First-principles data

ωB97M-V/SMD//B3LYP-D4 predicts that the oxidative attack of H<sub>2</sub>SO<sub>5</sub> on the Si–Si bond of SiHF<sub>2</sub>–SiH<sub>3</sub> (a cluster representing silicon) in water (multi-step oxidation pathway, 3 extra explicit waters, 1 mol L⁻¹ pre-associated etchant) (remark: this method missed its lab check) has an electronic energy of the reactant complex relative to the separated reactants of -26.0 kJ/mol, an electronic energy of the first transition state relative to the separated reactants (Si-O forms and H transfer) of -1.2 kJ/mol, an electronic energy of the intermediate relative to the separated reactants (adduct) of -2.0 kJ/mol, an electronic energy of the second transition state relative to the separated reactants (Si-O forms, Si-Si breaks, O-O breaks and H transfer) of 13.3 kJ/mol and an electronic energy of the product complex relative to the separated reactants of -586.8 kJ/mol.
ωB97M-V/SMD//B3LYP-D4 gives the aqueous cleavage of the Si-N bond of Si(NH<sub>2</sub>)F<sub>2</sub>-NHSiH<sub>3</sub> (a cluster model of silicon nitride) by the HO<sub>2</sub>⁻ anion with its O-O bond intact (3 additional explicit H₂O, etchant at 1 mol L⁻¹, associative reaction path) (remark: this method missed its lab check) an electronic energy of the reactant complex relative to the separated reactants of -37.8 kJ/mol, an electronic energy of the first transition state relative to the separated reactants (Si-O forms) of -24.5 kJ/mol, an electronic energy of the first intermediate relative to the separated reactants (adduct) of -99.3 kJ/mol, an electronic energy of the second transition state relative to the separated reactants (H transfer) of -66.2 kJ/mol, an electronic energy of the second intermediate relative to the separated reactants (adduct) of -86.1 kJ/mol and an electronic energy of the third transition state relative to the separated reactants (Si-O forms and 2 H transfers) of -52.9 kJ/mol.
ωB97M-V/SMD//B3LYP-D4 gives the aqueous cleavage of the Ge-H bond of GeH2(GeH3)-H (a cluster model of germanium) by HF with H3O⁺ (3 further explicit waters, etchant at 1 mol/L, its parts already together, direct path with no adduct) (remark: this method missed its lab check) an electronic energy of the reactant complex relative to the separated reactants of -21.5 kJ/mol, an electronic energy of the transition state relative to the separated reactants (Ge-F forms, Ge-H breaks and 3 H transfers) of 85.5 kJ/mol and an electronic energy of the product complex relative to the separated reactants of -29.0 kJ/mol.
ωB97M-V/SMD//B3LYP-D4 gives Hf–O bond cleavage of the Hf(OH)<sub>3</sub>–OZr(OH)<sub>3</sub> cluster (a doped/mixed HfO<sub>2</sub> model) by OH⁻ in water (3 more waters included explicitly, 1 mol dm⁻³ etchant, proceeds by hydrolysis) (remark: this method missed its lab check; includes the metal's uptake of water; the metal may hold too few waters; forms with a further bridge, which can be much lower, were left out) an electronic energy of the reactant complex relative to the separated reactants of -213.8 kJ/mol and an electronic energy of the transition state relative to the separated reactants (Hf-O breaks) of -163.0 kJ/mol.